With ωB97M-V/SMD//B3LYP-D4, we obtain for the intermediate in the aqueous cleavage of the Si-N bond of Si(OH)3-N(CH3)2 (a cluster model of SiCN) by HF with H3O⁺ (3 further explicit waters, etchant at 1 mol/L, its parts already together, associative path; at this point: adduct) a Si-N Wiberg bond order (bond to the leaving group) of 0.41, an intrinsic atomic orbital charge on the central Si of 1.90 e, an intrinsic atomic orbital charge on the leaving N of -0.47 e and a Si-F Wiberg bond order (new bond) of 0.52.

With ωB97M-V/SMD//B3LYP-D4, we obtain for the second activated complex formed as H3PO4 breaks the Si–N bond of SiH(OH)2–NHSiH3 (a cluster mimicking silicon nitride) in aqueous medium (3 further explicit waters, etchant at 1 mol/L, associative path; at this point: Si-N breaks) a Si-N Wiberg bond order (bond to the leaving group) of 0.18, an intrinsic atomic orbital charge on the central Si of 1.64 e and an intrinsic atomic orbital charge on the leaving N of -0.99 e.